Computed values

- alpha-aluminum oxide, complex formed by Al-site Hf and Al-site Mg (HfAl–MgAl), charge +1, spin 1/2, about C1 symmetry, nucleus: Al with 6 O at 1.81 to 2.00 Å, 1.84 Å from the atom with the most spin: r²SCAN on HSE06 geometries ²⁷Al nuclear quadrupole coupling constant (NQCC) -3.55 MHz, N↑ − N↓ in the atom's Voronoi cell -0.007 electrons
- aluminum nitride, complex formed by Al-site Zn and Al-site Zn (ZnAl–ZnAl), charge -1, spin 1/2, about Cs symmetry, nucleus: Al with 4 N at 1.86 to 1.90 Å, 1.86 Å from the atom with the most spin, mean of 2 alike: DD-PBE0 on HSE06 geometries ²⁷Al nuclear quadrupole coupling constant (NQCC) 2.96 MHz, N↑ − N↓ in the atom's Voronoi cell -0.001 electrons